DFT results

Task: estimate the PBEsol result for AlAs2BGaInN2 [No. 1].
Answer: mean distance from N to its nearest neighbour 1.450 Å

Task: estimate the r2SCAN result for NSr [No. 12].
Answer: mean distance from N to its nearest neighbour 1.883 Å